Computed values

[ωB97M(2)//PBE0-D3(BJ)] gas-phase reaction Si(CH2tBu)(NMe2)3 → Si(NMe2)3 + CH2tBu: bond dissociation energy at 298 K (as an enthalpy) = 375.8 kJ mol⁻¹
[r²SCAN] elemental silicon, substitutional Pt neighboring substitutional Ga (PtSi–GaSi), overall spin moment 1 μB when the defect charge is 0, 0 μB when it is -1 (remark: the spin is unsure; such energies were too low in their lab check): vertical optical transition energy for electron ionization at q = -1 = 0.31 eV, classical (Franck-Condon) emission energy for radiative hole capture at charge -1 = 0.47 eV, vertical photoionization energy for hole emission from charge state 0 = 0.76 eV
[r2SCAN+rVV10] F/a-SiO2 at 4.1 F atoms nm⁻², surface O atom (bonded to Si, and to C of the adsorbate; 0.9 Å below the adsorbate-free surface's top heavy atom) beside reacted acetone (inserted into a surface Si-O bond), at a coverage of 0.69/nm² (remark: one small patch, and a learned potential made the glass; the surface is metastable, as it has a lower form; other products may be lower): O-Si bond distance = 1.60 Å, bond length between surface O and adsorbate C = 1.41 Å
[rev-vdW-DF2] reaction Ti(CH3)* + H* → Ti* + CH4* on Si-terminated TiSi(210) (axes b < c < a) (remark: this method puts whole depositions too far uphill): surface reaction energy ΔE, each adsorbate in its own cell = 0.32 eV
[HISS] an O vacancy near the interface of Al2O3 on Al0.25Ga0.75N(0001), 0.8 Å into the amorphous Al2O3 from interface 1, the Ga face, (0001), of Al0.25Ga0.75N against Al2O3, total charge 0, reaction: the O vacancy + H2 → 2 H on its cations (remark: one path at one site in one model; an end point may not be fully relaxed; the path dips below its end; the products have a lower arrangement; not checked against measurements): ΔEFS vs. neutral site + H2(g) = 0.46 eV
[ωB97X-D3(BJ)] gaseous ZnCl(NC4H8), name: chloro(pyrrolidino)zinc: Hirshfeld charge q(Zn) = 0.55 e, Hirshfeld charge q(Cl) = -0.31 e, Hirshfeld charge on the pyrrolidino ligand = -0.24 e
[r2SCAN ΔSCF on r2SCAN+rVV10 geometries] amorphous HfO2 with 6.7 OH per nm², surface Hf atom (bonded to 7 O, and to O of the adsorbate; 3.7 Å below the adsorbate-free surface's top heavy atom) beside reacted HCOOH (split into CHO2 (on Hf) and H (on O)), coverage 0.84 per nm² (remark: its lab check passed, but had no case like this; one small patch, and a learned potential made the glass; other products may be lower; less sure for a transition metal in a compound): ΔEB(Hf 4f7/2) relative to the substrate line = 0.43 eV, initial-state contribution to the substrate-referenced hafnium 4f7/2 binding-energy shift = 0.41 eV, final-state relaxation term in BE(Hf 4f7/2) − BE(substrate Hf 4f7/2) = 0.02 eV
[transition-state theory on rev-vdW-DF2] single Mn atom adsorbed on the bare (001) surface of W2N in the tetragonal β-Mo2N structure (remark: the same calculation in r2SCAN+rVV10 missed its lab check on barriers; the adatom is metastable, as it's lower once it enters or rearranges the surface; the surface is metastable, as it has a lower form): hopping rate per path in the easiest direction at 25 °C = 16 s⁻¹, hopping rate per path in the easiest direction at 100 °C = 3000 s⁻¹, hopping rate per path in the easiest direction at 250 °C = 1.2e+06 s⁻¹, hopping rate per path in the easiest direction at 400 °C = 3.3e+07 s⁻¹
[r2SCAN+rVV10//rev-vdW-DF2] the reaction 5 MoI4(g) + 38/3 SiH3Cl(g) → Mo5Si3(s) + 20/3 SiClI3(g) + 3 SiCl2(g) + 19 H2(g) (remark: this method missed its lab check, putting depositions too far uphill): E_elec(products) − E_elec(reactants) = -5.86 eV, free energy of reaction, ΔGr, at 200 °C and a partial pressure of 1 bar for each gas = -11.40 eV, free energy of reaction, ΔGr, at 300 °C and a partial pressure of 1 bar for each gas = -12.40 eV, free energy of reaction, ΔGr, at 400 °C and a partial pressure of 1 bar for each gas = -13.43 eV
[PBEsol on r2SCAN+rVV10 geometries] perovskite phase of SrCeO3, Pnma structure fully optimized at 0 GPa, pseudocubic axes chosen so that a ≤ b ≤ c (remark: not checked against measurements): average Born effective charge of O along the a axis = -2.59 e, mean oxygen dynamical effective charge along the b axis = -2.67 e, mean Born effective charge Z*cc of O = -2.67 e
[GGA-PBEsol] molybdenum (Im-3m, no. 229), Rh_Mo at the 1/2⟨111⟩ screw dislocation, Burgers vector b = 1/2⟨111⟩, ξ = ⟨111⟩, linear defect density of 1 per 8.1 Å: Rh nearest-neighbour distance at the dislocation core = 2.65 Å, q_Löwdin(Rh) at the dislocation core = 0.14 e, separation between the most favourable binding site and the centre of the dislocation core = 1.6 Å, percentage excess in Voronoi volume at its preferred site in the pristine core = 3.3 %
[harmonic transition-state theory on RPBE//rev-vdW-DF2] reaction MoCl4* + SiCl3* → MoCl3* + SiCl4* on Si-terminated hexagonal MoSi2(10-11) (remark: the surface itself rearranges; only an estimate, as no saddle converged; further bonds break past the saddle): base-10 logarithm of the per-site forward rate constant in s⁻¹ at 200 °C and unit coverages = 5.8, base-10 logarithm of the per-site forward rate constant in s⁻¹ at 300 °C and unit coverages = 7.0, base-10 logarithm of the per-site forward rate constant in s⁻¹ at 400 °C and unit coverages = 7.8, lg(k_rev/s⁻¹) at 300 °C, site-normalised, unit coverages = 1.9
[r2SCAN+rVV10] substrate-free ZrO2 film 8 cation layers thick, cut parallel to the (011) plane of the monoclinic P21/c crystal, biaxially strained by +1.5%, no adsorbates (remark: the same calculation in HSE06 missed its lab check; the k-mesh can miss a band edge): bulk-referenced ionization potential (average of the two surfaces) = 6.17 eV
[B3LYP-D4/C-PCM] fourth transition state in the aqueous cleavage of the Si-Sn bond of Si(OH)3-SnH3 (a cluster model of SiGeSn) by water, 3 further explicit waters, in pure water, associative path; at this point: Si-O breaks and H transfer: distance between the central Si and the leaving Sn = 4.713 Å, imag. freq. (abs. value) = 159 cm-1
[rev-vdW-DF2] atomic Al adsorbed on Al-terminated Al3Ti(110) (remark: this method missed its lab check): ΔE_form vs. Al(s) = 0.03 eV
[transition-state theory on optB88-vdW//r2SCAN+rVV10] bare Ru(0001), 1,2-ethanedithiol adsorbed, 1.01 nm² cell (remark: not checked against measurements): Arrhenius activation energy for molecular desorption (250 °C) = 2.29 eV, lg(k_des/s⁻¹), molecular desorption, T = 150 °C = -8.1, lg(k_des/s⁻¹), molecular desorption, T = 250 °C = -2.9, lg(k_des/s⁻¹), molecular desorption, T = 350 °C = 0.7, lg(k_des/s⁻¹), molecular desorption, T = 450 °C = 3.2